{"formula": "NiVGe", "sg": "#139", "xc": "DFT (r2SCAN)", "density of states within about 0.2 eV of the Fermi level [states/eV per atom]": 0.952}